Computed values

Ga2AgNaTe4 (space group I-4, tetragonal) by HSE06 hybrid DFT (remark: doubtful: the cell and its end members may not have kept one structure) => E_mix (ref. AgGaTe2 and NaGaTe2, both I-42d) 19.39 meV atom⁻¹